compound; functional; result
SiClF3* on Si-terminated t-WSi2(112); rev-vdW-DF2; "d_F–Si of the adsorbed species 1.58 Å; d_Si–Cl of the adsorbed species 2.02 Å"
SiH3F adsorbate on NiSi2(111), Si-terminated; rev-vdW-DF2; "d_F–Si of the adsorbed species 1.61 Å; d_Si–H of the adsorbed species 1.49 Å"
SiF4 adsorbate on CoSi2(111), Si-terminated; rev-vdW-DF2; d_F–Si of the adsorbed species 1.57 Å
adsorbed SiF4 on the Si-terminated (011) facet of PtSi (axes chosen so that b < a < c); rev-vdW-DF2; d_F–Si of the adsorbed species 1.57 Å
SiF3I adsorbed on Ni/Si-terminated NiSi(111); rev-vdW-DF2; "d_F–Si of the adsorbed species 1.58 Å; d_Si–I of the adsorbed species 2.42 Å"